Computed values

* B4N3P in P3m1: PET-OMat-S (machine-learned potential) isotropic shear modulus μ (Hill approximation) 104.2 GPa, polycrystalline Young's modulus (Hill) 275.8 GPa, C11 325.7 GPa, C12 252.1 GPa, C13 127.3 GPa, C33 721.7 GPa
* SrCaNI in #186: DFT (PBEsol) isotropic shear modulus μ (Hill approximation) 30.96 GPa, polycrystalline Young's modulus (Hill) 77.28 GPa, C11 99.24 GPa, C12 35.51 GPa, C13 24.64 GPa